Computed values

PBEsol run on Cs2MnBr6 (space group Fm-3m) finished: electron effective mass m* = 0.65 m₀
r²SCAN run on Au5Pd4 (space group I4/mmm) finished: formation energy = -0.10 eV atom⁻¹
PBEsol run on HfZrAg (space group P4/mmm), (110) surface, 6.8 Å film finished: γ_surf = 1.99 J m⁻²
SCAN+rVV10 run on HfSiTa(100) surface (space group P4/nmm), 5.7 Å film finished: workfunction = 4.23 eV
r²SCAN run on Ba2Pt3Zn6 (space group P31m) finished: length of lattice vector a = 7.883 Å, lattice parameter c = 4.284 Å
r²SCAN run on K2Se3Te(001) surface (space group P2_1/c), 12.5 Å film finished: γ_surf = 0.13 J m⁻²
r²SCAN run on AsFeTe(010) surface (space group P2_1/c), 12.1 Å film finished: valence band maximum below the vacuum level = 5.27 eV
rVV10 run on As3S6Sc (space group P2_1/m), point defect P_As (site 1 of 3), 1 in 12 (remark: doubtful: the cells may differ in a second way, such as a distortion that only some of them made, so their differences needn't come from the stated change) finished: substitution energy E_sub = 0.21 eV